Calculated properties

With r2SCAN + spin-orbit coupling, we obtain for holes in SrSnSeS [Pmm2] (remark: The undoped crystal's own electrons and holes change the coefficient by 10 μV/K or more up to 10¹⁸ per cm³ at 600 K and up to 10¹⁹ at 900 K, and the second set's often at heavier doping and lower temperature too. Those values hang on the gap, and on giving electrons and holes the same relaxation time. r2SCAN usually makes a gap too narrow. HSE06 gives these bands a gap of 0.47 eV) a Seebeck coefficient (1e+18 cm⁻³ doping, 300 K) of 320 μV/K, a Seebeck coefficient (1e+19 cm⁻³ doping, 300 K) of 152 μV/K and a Seebeck coefficient (1e+20 cm⁻³ doping, 300 K) of 56 μV/K.
Calculations on AuAgF7 [#62] with r2SCAN and HSE06 (remark: has imaginary modes) yield a highest polar longitudinal optical phonon frequency of 666 1/cm.
With DFT-r2SCAN, we obtain for MgCdSe2 [P3m1] a Frohlich mass (hole) of 0.91 m₀ and an electron Fröhlich mass of 0.16 m₀.
With DFT-r2SCAN, we obtain for HoAsSe [#62] (absolute temperature 300 K) a v_median of heat carriers along the axis of smallest κ of 1.6 km/s and a median lifetime of heat-carrying phonons along the direction of lowest thermal conductivity of 12 ps.